## ordered Ba0.5Sr0.5ZnOSe (space group P3m1)
r²SCAN results
remark: signs depend on the cell's orientation
ionic Pockels tensor component r33^ion: -2.06 pm/V
ionic Pockels tensor component r22^ion: 0.38 pm/V
ionic Pockels tensor component r13^ion: -0.22 pm/V
ionic Pockels tensor component r51^ion: -0.21 pm/V

## MgGeN2 (space group I-42d)
r²SCAN results
remark: signs depend on the cell's orientation
ionic Pockels tensor component r63^ion: 0.99 pm/V
ionic Pockels tensor component r41^ion: 0.63 pm/V

## Mo2ZrO8 (space group Pmn21)
r²SCAN results
remark: signs depend on the cell's orientation
ionic Pockels tensor component r23^ion: 3.22 pm/V
ionic Pockels tensor component r33^ion: 1.01 pm/V
ionic Pockels tensor component r42^ion: 1.49 pm/V
ionic Pockels tensor component r13^ion: 0.61 pm/V
ionic Pockels tensor component r51^ion: -0.01 pm/V

## Bi2MgBa2 (space group Cmc21)
r2SCAN and r2SCAN+rVV10 results
remark: signs depend on the cell's orientation
ionic Pockels tensor component r23^ion: 1.24 pm/V
ionic Pockels tensor component r33^ion: -2.12 pm/V
ionic Pockels tensor component r42^ion: 0.67 pm/V
ionic Pockels tensor component r13^ion: 0.70 pm/V
ionic Pockels tensor component r51^ion: 0.20 pm/V

## 3R-MoS2 (space group R3m)
r2SCAN and r2SCAN+rVV10 results
remark: signs depend on the cell's orientation
ionic Pockels tensor component r33^ion: 0.07 pm/V
ionic Pockels tensor component r22^ion: 0.10 pm/V
ionic Pockels tensor component r51^ion: 0.00 pm/V
ionic Pockels tensor component r13^ion: 0.00 pm/V

## VAlMg2O6 (space group R3)
r²SCAN results
remark: signs depend on the cell's orientation
ionic Pockels tensor component r33^ion: 16.3 pm/V
ionic Pockels tensor component r13^ion: 11.1 pm/V
ionic Pockels tensor component r51^ion: 5.30 pm/V
ionic Pockels tensor component r22^ion: 1.03 pm/V
ionic Pockels tensor component r11^ion: 1.25 pm/V
ionic Pockels tensor component r41^ion: -1.09 pm/V

## GaS (space group P-6m2)
r2SCAN and r2SCAN+rVV10 results
remark: signs depend on the cell's orientation
ionic Pockels tensor component r22^ion: -0.02 pm/V

## ordered Ga0.25Al0.75As (space group P-43m)
r²SCAN results
remark: signs depend on the cell's orientation
ionic Pockels tensor component r41^ion: 0.66 pm/V

## Ti2Y2O7 (space group Cmc21)
r²SCAN results
remark: signs depend on the cell's orientation
ionic Pockels tensor component r33^ion: -8.08 pm/V
ionic Pockels tensor component r51^ion: -5.64 pm/V
ionic Pockels tensor component r13^ion: -5.19 pm/V
ionic Pockels tensor component r42^ion: 4.76 pm/V
ionic Pockels tensor component r23^ion: -1.58 pm/V

## Al2Zn3Se6 (space group R3)
r²SCAN results
remark: signs depend on the cell's orientation
ionic Pockels tensor component r33^ion: -0.21 pm/V
ionic Pockels tensor component r51^ion: 0.29 pm/V
ionic Pockels tensor component r13^ion: 0.12 pm/V
ionic Pockels tensor component r11^ion: 0.28 pm/V
ionic Pockels tensor component r41^ion: 0.14 pm/V
ionic Pockels tensor component r22^ion: -0.07 pm/V

## alpha-LiNH2 (space group I-4)
r²SCAN results
remark: signs depend on the cell's orientation
ionic Pockels tensor component r63^ion: 0.59 pm/V
ionic Pockels tensor component r41^ion: 0.16 pm/V
ionic Pockels tensor component r51^ion: -0.17 pm/V
ionic Pockels tensor component r13^ion: 0.32 pm/V

## Zn(OH)2 (space group P212121)
r²SCAN results
remark: signs depend on the cell's orientation
ionic Pockels tensor component r63^ion: 0.74 pm/V
ionic Pockels tensor component r52^ion: 0.67 pm/V
ionic Pockels tensor component r41^ion: 0.59 pm/V

## PtS2 (space group P63mc)
r2SCAN and r2SCAN+rVV10 results
remark: signs depend on the cell's orientation
ionic Pockels tensor component r33^ion: 0.29 pm/V
ionic Pockels tensor component r51^ion: 0.04 pm/V
ionic Pockels tensor component r13^ion: 0.04 pm/V

## Li2GeO3 (space group Cmc21)
r²SCAN results
remark: signs depend on the cell's orientation
ionic Pockels tensor component r33^ion: 1.60 pm/V
ionic Pockels tensor component r42^ion: -0.49 pm/V
ionic Pockels tensor component r13^ion: 0.00 pm/V
ionic Pockels tensor component r23^ion: -0.05 pm/V
ionic Pockels tensor component r51^ion: -0.26 pm/V

## GaEr3S6 (space group Cmc21)
r²SCAN results
remark: signs depend on the cell's orientation
ionic Pockels tensor component r33^ion: 1.48 pm/V
ionic Pockels tensor component r23^ion: -0.83 pm/V
ionic Pockels tensor component r42^ion: -0.52 pm/V
ionic Pockels tensor component r13^ion: -0.25 pm/V
ionic Pockels tensor component r51^ion: -0.21 pm/V

## Mg3Si4O12 (space group Cc)
r2SCAN and r2SCAN+rVV10 results
remark: signs depend on the cell's orientation
ionic Pockels tensor component r33^ion: 0.01 pm/V
ionic Pockels tensor component r62^ion: -0.01 pm/V
ionic Pockels tensor component r13^ion: 0.01 pm/V
ionic Pockels tensor component r23^ion: 0.00 pm/V
ionic Pockels tensor component r42^ion: 0.00 pm/V
ionic Pockels tensor component r51^ion: 0.00 pm/V

## Cr4BiAgO14 (space group I4)
r²SCAN results
remark: signs depend on the cell's orientation
ionic Pockels tensor component r51^ion: 2.82 pm/V
ionic Pockels tensor component r41^ion: -1.91 pm/V
ionic Pockels tensor component r33^ion: -3.17 pm/V
ionic Pockels tensor component r13^ion: -1.19 pm/V

## YInP2O8 (space group I-4m2)
r²SCAN results
remark: signs depend on the cell's orientation
ionic Pockels tensor component r51^ion: -0.37 pm/V
ionic Pockels tensor component r13^ion: 0.17 pm/V

## CdMg2SeS2 (space group Cmc21)
r2SCAN and r2SCAN+rVV10 results
remark: signs depend on the cell's orientation
ionic Pockels tensor component r42^ion: 0.11 pm/V
ionic Pockels tensor component r23^ion: 0.03 pm/V
ionic Pockels tensor component r33^ion: 0.38 pm/V
ionic Pockels tensor component r51^ion: -0.05 pm/V
ionic Pockels tensor component r13^ion: -0.10 pm/V

## InYTeS (space group R3m)
r2SCAN and r2SCAN+rVV10 results
remark: signs depend on the cell's orientation
ionic Pockels tensor component r22^ion: -4.99 pm/V
ionic Pockels tensor component r33^ion: 5.58 pm/V
ionic Pockels tensor component r13^ion: -0.20 pm/V
ionic Pockels tensor component r51^ion: -0.57 pm/V

## AsTeS2 (space group P1)
r2SCAN and r2SCAN+rVV10 results
remark: signs depend on the cell's orientation
ionic Pockels tensor component r22^ion: 7.44 pm/V
ionic Pockels tensor component r33^ion: 1.42 pm/V
ionic Pockels tensor component r62^ion: 1.62 pm/V
ionic Pockels tensor component r42^ion: 0.04 pm/V
ionic Pockels tensor component r23^ion: 0.37 pm/V
ionic Pockels tensor component r12^ion: 0.49 pm/V

## Pr4O8PCl (space group Pmn21)
r²SCAN results
remark: signs depend on the cell's orientation
ionic Pockels tensor component r42^ion: 1.59 pm/V
ionic Pockels tensor component r13^ion: -0.66 pm/V
ionic Pockels tensor component r33^ion: 0.72 pm/V
ionic Pockels tensor component r51^ion: -0.46 pm/V
ionic Pockels tensor component r23^ion: 0.61 pm/V

## CrAl6Ca4O16 (space group I-4)
r²SCAN results
remark: signs depend on the cell's orientation
ionic Pockels tensor component r41^ion: 0.94 pm/V
ionic Pockels tensor component r63^ion: 0.56 pm/V
ionic Pockels tensor component r51^ion: 0.11 pm/V
ionic Pockels tensor component r13^ion: 0.16 pm/V

## ZrP2S6 (space group Fdd2)
r2SCAN and r2SCAN+rVV10 results
remark: signs depend on the cell's orientation
ionic Pockels tensor component r23^ion: 2.48 pm/V
ionic Pockels tensor component r33^ion: -3.43 pm/V
ionic Pockels tensor component r42^ion: 2.15 pm/V
ionic Pockels tensor component r13^ion: 1.98 pm/V
ionic Pockels tensor component r51^ion: 0.59 pm/V

## LiGaS2 (space group Pna21)
r²SCAN results
remark: signs depend on the cell's orientation
ionic Pockels tensor component r33^ion: 0.41 pm/V
ionic Pockels tensor component r23^ion: -0.07 pm/V
ionic Pockels tensor component r51^ion: -0.14 pm/V
ionic Pockels tensor component r13^ion: -0.14 pm/V
ionic Pockels tensor component r42^ion: -0.07 pm/V

## La(HCO2)3 (space group R3m)
r²SCAN results
remark: signs depend on the cell's orientation
ionic Pockels tensor component r22^ion: -2.04 pm/V
ionic Pockels tensor component r51^ion: -1.92 pm/V
ionic Pockels tensor component r33^ion: 1.02 pm/V
ionic Pockels tensor component r13^ion: -0.62 pm/V

## ZnMg2O3 (space group Cmc21)
r²SCAN results
remark: signs depend on the cell's orientation
ionic Pockels tensor component r33^ion: 1.60 pm/V
ionic Pockels tensor component r13^ion: -0.79 pm/V
ionic Pockels tensor component r23^ion: -0.77 pm/V
ionic Pockels tensor component r51^ion: -0.54 pm/V
ionic Pockels tensor component r42^ion: -0.50 pm/V

## Zn2PN3 (space group Cmc21)
r²SCAN results
remark: signs depend on the cell's orientation
ionic Pockels tensor component r42^ion: 0.16 pm/V
ionic Pockels tensor component r23^ion: -0.10 pm/V
ionic Pockels tensor component r51^ion: 0.05 pm/V
ionic Pockels tensor component r13^ion: -0.02 pm/V
ionic Pockels tensor component r33^ion: 0.57 pm/V

## Ba6Nb2O11 (space group P1)
r²SCAN results
remark: signs depend on the cell's orientation
ionic Pockels tensor component r22^ion: 0.92 pm/V
ionic Pockels tensor component r21^ion: 0.54 pm/V
ionic Pockels tensor component r32^ion: -0.38 pm/V
ionic Pockels tensor component r52^ion: 0.47 pm/V
ionic Pockels tensor component r61^ion: 0.39 pm/V
ionic Pockels tensor component r13^ion: 0.43 pm/V

## ordered Mg0.5Zn0.5O (space group Pmc21)
r²SCAN results
remark: signs depend on the cell's orientation
ionic Pockels tensor component r33^ion: -1.35 pm/V
ionic Pockels tensor component r23^ion: 0.77 pm/V
ionic Pockels tensor component r13^ion: 0.56 pm/V
ionic Pockels tensor component r42^ion: 0.51 pm/V
ionic Pockels tensor component r51^ion: 0.44 pm/V

## Se2O2F2 (space group C2)
r2SCAN and r2SCAN+rVV10 results
remark: signs depend on the cell's orientation
ionic Pockels tensor component r12^ion: 15.6 pm/V
ionic Pockels tensor component r22^ion: 11.2 pm/V
ionic Pockels tensor component r61^ion: 5.91 pm/V
ionic Pockels tensor component r32^ion: -5.46 pm/V
ionic Pockels tensor component r52^ion: -3.57 pm/V
ionic Pockels tensor component r63^ion: -3.07 pm/V

## WInYO6 (space group P42nm)
r²SCAN results
remark: signs depend on the cell's orientation
ionic Pockels tensor component r33^ion: 4.71 pm/V
ionic Pockels tensor component r51^ion: 0.48 pm/V
ionic Pockels tensor component r13^ion: 0.35 pm/V